First-principles data

compound, symmetry, system, method, calculated band gap [eV]
Fe₇Ni, #65, (001) plane strained biaxially by +2.4%, vdW-DF-C09, 0.00
Cu₂InGaSe₂Te₂, #5, -, rVV10, 0.00